Within PBEsol on HSE06 geometries, Cl on O's site next to a vacancy of Al in α-Al2O3 (R-3c) (charge +1, spin 1/2, about C1 symmetry, nucleus: Cl with 1 O at 1.67 Å and 2 Al at 2.55 to 2.57 Å, part of the defect, 2.26 Å from the atom with the most spin) (remark: the ground state is unsure) is found to have a C_Q(³⁵Cl) of -97.4 MHz and an integrated spin magnetization in the atom's Voronoi volume of 0.190 electrons. Within DD-PBE0 on HSE06 geometries, Cl on C's site in C (Fd-3m) (charge -2, spin 1/2, about Cs symmetry, nucleus: Cl with 3 C at 1.73 to 2.06 Å, part of the defect, 2.06 Å from the atom with the most spin) is found to have a C_Q(³⁵Cl) of -65.5 MHz and an integrated spin magnetization in the atom's Voronoi volume of 0.195 electrons. Within PBEsol on HSE06 geometries, a chlorine atom occupying an arsenic lattice site in zinc-blende gallium arsenide (F-43m, no. 216) (charge +1, spin 1/2, about C3v symmetry, nucleus: Cl with 3 Ga at 2.58 to 2.60 Å, part of the defect, 3.04 Å from the atom with the most spin) (remark: this charge is never the stable one) is found to have a C_Q(³⁵Cl) of 20.0 MHz and an integrated spin magnetization in the atom's Voronoi volume of 0.065 electrons. Chlorine at a substitutional site in silicon-I (charge +2, spin 1/2, about C2v symmetry, nucleus: Cl with 2 Si at 2.39 to 2.47 Å, part of the defect, 2.97 Å from the atom with the most spin) was studied in DD-PBE0 on HSE06 geometries, where its C_Q(³⁵Cl) equals -23.9 MHz and its integrated spin magnetization in the atom's Voronoi volume equals 0.053 electrons. Cl on C's site next to interstitial O in 4H-SiC (P63mc) (4H polytype, charge 0, spin 1/2, on the quasi-cubic site of C, about Cs symmetry, nucleus: Cl with 2 Si at 2.10 to 2.21 Å and 1 O at 2.29 Å, part of the defect, 2.21 Å from the atom with the most spin) was studied in PBEsol on HSE06 geometries, where its C_Q(³⁵Cl) equals -28.0 MHz and its integrated spin magnetization in the atom's Voronoi volume equals 0.020 electrons. Within DD-PBE0 on HSE06 geometries, a chlorine atom occupying an oxygen lattice site in monoclinic zirconia (P21/c, no. 14) (charge 0, spin 1/2, on the O site with 3 Zr at a mean 2.09 Å, about C1 symmetry, nucleus: Cl with 3 Zr at 2.44 to 2.60 Å and 3 O at 2.64 to 2.71 Å, part of the defect, 2.44 Å from the atom with the most spin) is found to have a C_Q(³⁵Cl) of 10.1 MHz and an integrated spin magnetization in the atom's Voronoi volume of 0.015 electrons.